Within r2SCAN meta-GGA, hydrogen interstitial in low-density a-InGaZnO4 with a density of 4.75 g cm⁻³ (charge -1, as a hydroxyl whose O is bonded to Zn at 1.93 Å, In at 2.25 Å, with the next O 2.47 Å from H) (remark: a learned potential made the glass; this method's wavenumbers just missed their lab check) is found to have a harmonic O-H stretch wavenumber of 3701 cm-1, a O-H bond length of 0.968 Å and a Bader charge of H of 0.57 e.